Simulation summary

| Compound | Space group | Theory | Remark | ΔE relative to the CsCl-type structure [meV per atom] |
|---|---|---|---|---|
| PdCu | Pnma | mBEEF | doubtful: it includes the strain energy of another functional's geometry | 22.08 |